Calculated properties

transition-state theory on optB88-vdW//r²SCAN+rVV10 run on clean Ru(0001), tricarbonyl(trimethylenemethane)ruthenium adsorbed on a full inhibitor layer of benzenethiol (bound by PhSH → C6H5S* + ½ H2; 1.9 per nm²), less one molecule per cell,, cell footprint 1.57 nm² (remark: not checked against measurements; with estimated vibrations) finished: E_a(molecular desorption, 250 °C) in the Arrhenius rate law = 2.99 eV, base-10 logarithm of the rate constant for desorption of the intact molecule in s⁻¹ at 150 °C = -17.5, base-10 logarithm of the rate constant for desorption of the intact molecule in s⁻¹ at 250 °C = -10.6, base-10 logarithm of the rate constant for desorption of the intact molecule in s⁻¹ at 350 °C = -6.0
transition-state theory on r²SCAN+rVV10 run on bare CoSi2(111), ending in a Si-Co-Si trilayer, tetrakis(dimethylamido)hafnium adsorbed on a full inhibitor layer of butanethiol (bound by BuSH → C4H9S* + H*; 3.6 per nm²), 1.10 nm² cell (remark: not checked against measurements; with estimated vibrations) finished: E_a(molecular desorption, 250 °C) in the Arrhenius rate law = 0.74 eV, lg(A/s⁻¹) for desorption of the undissociated molecule, T = 250 °C = 19.1, base-10 logarithm of the rate constant for desorption of the intact molecule in s⁻¹ at 150 °C = 10.3, base-10 logarithm of the rate constant for desorption of the intact molecule in s⁻¹ at 250 °C = 12.0, base-10 logarithm of the rate constant for desorption of the intact molecule in s⁻¹ at 350 °C = 13.1
transition-state theory on ωB97M-V//r²SCAN+rVV10 run on amorphous HfO2 with 6.7 OH per nm², diethylzinc adsorbed on a full inhibitor layer of (dimethylamino)trimethylsilane (bound by SiMe3(NMe2) + H* → SiC3H9* + C2H7N; 2.5 per nm²), 1.19 nm² cell (remark: not checked against measurements; one patch of a glass that a learned potential made; with estimated vibrations) finished: E_a(molecular desorption, 250 °C) in the Arrhenius rate law = 0.57 eV, base-10 logarithm of the rate constant for desorption of the intact molecule in s⁻¹ at 150 °C = 10.2, base-10 logarithm of the rate constant for desorption of the intact molecule in s⁻¹ at 250 °C = 11.5, base-10 logarithm of the rate constant for desorption of the intact molecule in s⁻¹ at 350 °C = 12.4
transition-state theory on ωB97M-V//r²SCAN+rVV10 run on amorphous Al2O3 with 7.2 OH per nm², Mo(CO)6 adsorbed on a full inhibitor layer of octylphosphonic acid (bound by OctPO3H2 → OctPO3H2*; 4.5 per nm²), 1.11 nm² cell (remark: not checked against measurements; one patch of a glass that a learned potential made; the reference layer relaxed to a lower form; the slab has a lower form; with estimated vibrations) finished: E_a(molecular desorption, 250 °C) in the Arrhenius rate law = 0.46 eV, base-10 logarithm of the rate constant for desorption of the intact molecule in s⁻¹ at 150 °C = 10.9, base-10 logarithm of the rate constant for desorption of the intact molecule in s⁻¹ at 250 °C = 12.0, base-10 logarithm of the rate constant for desorption of the intact molecule in s⁻¹ at 350 °C = 12.7
transition-state theory on rev-vdW-DF2//r²SCAN+rVV10 run on bare Cu(100), MoCl5 adsorbed on a full inhibitor layer of (dimethylamino)trimethylsilane (bound by SiMe3(NMe2) → SiC5H14N* + ½ H2; 2.0 per nm²), less one molecule per cell,, 1.01 nm² cell (remark: not checked against measurements; with estimated vibrations) finished: E_a(molecular desorption, 400 °C) in the Arrhenius rate law = 3.35 eV, base-10 logarithm of the rate constant for desorption of the intact molecule in s⁻¹ at 250 °C = -14.7, base-10 logarithm of the rate constant for desorption of the intact molecule in s⁻¹ at 400 °C = -7.5, base-10 logarithm of the rate constant for desorption of the intact molecule in s⁻¹ at 550 °C = -3.0
transition-state theory on rev-vdW-DF2//r²SCAN+rVV10 run on clean Co(0001), bis(cyclopentadienyl)cobalt adsorbed on a full inhibitor layer of acetic acid (bound by AcOH → C2H3O2* + ½ H2; 6.8 per nm²), less one molecule per cell,, cell footprint 1.47 nm² (remark: not checked against measurements; its electronic state is in doubt; the inhibitors move aside, over an unknown barrier; with estimated vibrations) finished: E_a(molecular desorption, 250 °C) in the Arrhenius rate law = 0.58 eV, base-10 logarithm of the rate constant for desorption of the intact molecule in s⁻¹ at 150 °C = 9.5, base-10 logarithm of the rate constant for desorption of the intact molecule in s⁻¹ at 250 °C = 10.8, base-10 logarithm of the rate constant for desorption of the intact molecule in s⁻¹ at 350 °C = 11.7
transition-state theory on rev-vdW-DF2//r²SCAN+rVV10 run on bare Pt(111), tetrakis(dimethylamido)hafnium adsorbed on a full inhibitor layer of acetic acid (bound by AcOH → C2H3O2* + ½ H2; 7.2 per nm²), less one molecule per cell,, 1.67 nm² cell (remark: not checked against measurements; the inhibitors move aside, over an unknown barrier; with estimated vibrations) finished: E_a(molecular desorption, 250 °C) in the Arrhenius rate law = 1.14 eV, base-10 logarithm of the rate constant for desorption of the intact molecule in s⁻¹ at 150 °C = 9.3, base-10 logarithm of the rate constant for desorption of the intact molecule in s⁻¹ at 250 °C = 12.0
transition-state theory on rev-vdW-DF2//r²SCAN+rVV10 run on clean W(110), tetrakis(dimethylamido)hafnium adsorbed on a full inhibitor layer of phenol (bound by phenol → C6H5O* + ½ H2; 2.7 per nm²), less one molecule per cell,, cell footprint 1.48 nm² (remark: not checked against measurements; its electronic state is in doubt; with estimated vibrations) finished: E_a(molecular desorption, 250 °C) in the Arrhenius rate law = 0.76 eV, base-10 logarithm of the rate constant for desorption of the intact molecule in s⁻¹ at 150 °C = 10.0, base-10 logarithm of the rate constant for desorption of the intact molecule in s⁻¹ at 250 °C = 11.8, base-10 logarithm of the rate constant for desorption of the intact molecule in s⁻¹ at 350 °C = 12.9